First-principles data

[PBE] sodium zinc antimonide (NaZnSb) (P4/nmm) (remark: doubtful: it includes the strain energy of another functional's geometry): ΔE_f = -0.3 eV per atom
[HSE06] TiSi₂O₆ (C222): calculated minimum direct band gap = 6.047 eV
[LDA] Ga₆P₄SbAs (Pm): effective mass of electrons = 0.07 m_e
[PBEsol] CsRbOs4O12 (I-4m2), -3% biaxial strain in the (001) plane: atomic volume = 14 Å³/atom
[PBEsol] TiTaRu₂ (P4/mmm), +1.5% shear strain between [100] and [001]: avg. NN distance r_NN = 2.647 Å, shortest center-to-vertex distance in the Ru coordination polyhedron = 2.629 Å, largest Ru–ligand distance in the first coordination shell = 3.264 Å
[SevenNet-l3i5 (machine-learned potential)] trisilver arsenate (Ag₃AsO₄) (P-43n): ΔE_f = -0.6 eV per atom; vs lab value: formation enthalpy -634.29 kJ/mol (298.15 K)
[PBE] Ba₃HfZrSnO₉ (Amm2): ΔE_f = -3.0 eV per atom
[revPBE+D3(BJ)] ordered Ge₀.₅Si₀.₅O₂ (P6₃), -1% biaxial strain in the (0001) plane: calculated minimum direct band gap = 4.484 eV
[PET-OMat-S (machine-learned potential)] Sc2InAl2N5 (Imm2), Imm2 order with 37% unlike pairs: atomic volume = 11 Å³/atom
[Tersoff (force field)] ordered Ge₀.₂Si₀.₈ (R-3m), +5.4% shear strain between [11-20] and [1-100]: elastic strain energy = 10.86 meV/atom, shearing stress = 3.120 GPa
[MACE-MPA-0 (machine-learned potential)] Hf₂VNi (P4/mmm): Voigt–Reuss–Hill shear modulus = 49.02 GPa, aggregate Young's modulus Y (VRH) = 128.8 GPa, elastic stiffness c11 = 190.7 GPa, elastic stiffness c12 = 83.68 GPa, elastic stiffness c13 = 78.45 GPa, elastic stiffness c33 = 176.8 GPa
[LDA] YZr₂Ni₃Al₃ (Imm2), +2.4% biaxial strain in the (001) plane: calculated bandgap = 0.0 eV